compound  space group  system  theory  remark  result
BaTcO3  Pm-3m, #221  j: 0.42, double counting: following, bands: r2scan, kelvin: 600  r2SCAN+DMFT at 600 K with J = 0.42 eV  -  DMFT magnetic-ion character of the band-edge states (lesser of the two edge values, 0 if there is no gap or a broad band defines it) 0.00 %
PbAu2O4  P21/m  no spin  r2SCAN+rVV10  -  ρ 9.03 g cm⁻³; energy of cohesion 3.65 eV/atom
(111)-oriented NO2 surface  Pnma, #62  -  r2SCAN+rVV10  -  surface energy 0.2 J m-2
Na4Mg4Pb3  Immm, #71  -  DFT (r2SCAN)  -  magnetic moment 0.0 μB/atom
YGa3O6  Pna21  -  DFT (r2SCAN)  -  ρ 5.83 g cm⁻³; energy of cohesion 5.50 eV/atom
W2Si  Fddd, #70  -  DFT (r2SCAN)  -  ρ 15.21 g cm⁻³; E_compound − E_competing phases -1 meV/atom; energy of cohesion 7.03 eV/atom; density of states at the Fermi level 0.39 per eV per atom
Co(CO3)F  Pnma, #62  -  r2SCAN+U+rVV10  -  ρ 3.78 g cm⁻³; E_compound − E_competing phases 60 meV/atom
Ag2TaSbO6  Imma, #74  -  hybrid DFT (HSE06)  -  calculated VBM–CBM gap 2.7 eV
SrCuAsF7  P2_1/c, #14  -  DFT (r2SCAN)  the magnetic order is undecided  magnetic moment 0.0 μB/atom
YScO3  R-3  -  DFT (r2SCAN)  -  bulk elastic modulus 165 GPa
LaV2Ag  Pmma, #51  -  DFT (r2SCAN)  -  formation energy per atom -0.1 eV/atom
Ni11Sb  P-3m1, #164  -  DFT (PBEsol)  -  largest site-resolved magnetic moment 0.55 μ_B; saturation magnetisation μ_0M_s 0.40 T; magnitude of the spin polarization at the Fermi level 70 %; min(E_non-FM) − E_FM 12 meV per magnetic atom
InSiS  P2/m, #10  -  r2SCAN+rVV10  -  calculated VBM–CBM gap 0.3 eV
Cu10W8O29  C2/m, #12  gap: HSE06, wavelength: 589, thickness: 500  DFT (r2SCAN)  -  calculated E_P at the smallest direct gap 0.02 eV
Sc2Pd3PtGa2  Pmc2_1, #26  -  DFT (r2SCAN)  -  volume per atom 17 Å^3/atom
(10-12)-oriented Cr2GeB surface  P6_3/mmc, #194  -  DFT (r2SCAN)  -  work function 4.3 eV